DFT results

Q: What does RPBE on rescaled r²SCAN geometries give for P at a vacancy trap on the Si sublattice of WSi2 in I4/mmm, tetragonal (remark: not checked against measurements)?
A: The base-10 logarithm of the number of vacancies per host atom needed to bind half of the phosphorus atoms at 100 °C is -101.5, the base-10 logarithm of the number of vacancies per host atom needed to bind half of the phosphorus atoms at 400 °C is -56.2 and the base-10 logarithm of the number of vacancies per host atom needed to bind half of the phosphorus atoms at 800 °C is -35.3.

Task: estimate the DFT (r2SCAN) result for P trapped at a vacancy of Al in PtAl2 in Fm-3m (remark: not checked against measurements; the lowest interstitial has a host atom off its site, which may take a high barrier to reach; in the undisturbed crystal it would dissolve less, bind to vacancies much more strongly and perhaps move faster).
Answer: base-10 logarithm of the number of vacancies per host atom needed to bind half of the phosphorus atoms at 100 °C -21.0, base-10 logarithm of the number of vacancies per host atom needed to bind half of the phosphorus atoms at 400 °C -11.5 and base-10 logarithm of the number of vacancies per host atom needed to bind half of the phosphorus atoms at 800 °C -7.0

Task: estimate the DFT (r2SCAN) result for P trapped at a vacancy of Zr in ZrSi2 in Cmcm (remark: not checked against measurements).
Answer: base-10 logarithm of the number of vacancies per host atom needed to bind half of the phosphorus atoms at 100 °C -32.8, base-10 logarithm of the number of vacancies per host atom needed to bind half of the phosphorus atoms at 400 °C -18.3 and base-10 logarithm of the number of vacancies per host atom needed to bind half of the phosphorus atoms at 800 °C -11.5

Task: estimate the r²SCAN+rVV10 on rescaled r²SCAN geometries result for P at a vacancy trap on the Al sublattice of Ti2AlC in P63/mmc, hexagonal (remark: not checked against measurements).
Answer: base-10 logarithm of the number of vacancies per host atom needed to bind half of the phosphorus atoms at 100 °C -47.6, base-10 logarithm of the number of vacancies per host atom needed to bind half of the phosphorus atoms at 400 °C -26.9 and base-10 logarithm of the number of vacancies per host atom needed to bind half of the phosphorus atoms at 800 °C -17.2

Q: What does r²SCAN+rVV10 on rescaled r²SCAN geometries give for P at a vacancy trap on the Si sublattice of Mo3Si in Pm-3n, cubic (remark: not checked against measurements)?
A: The base-10 logarithm of the number of vacancies per host atom needed to bind half of the phosphorus atoms at 100 °C is -118.5, the base-10 logarithm of the number of vacancies per host atom needed to bind half of the phosphorus atoms at 400 °C is -65.6 and the base-10 logarithm of the number of vacancies per host atom needed to bind half of the phosphorus atoms at 800 °C is -41.0.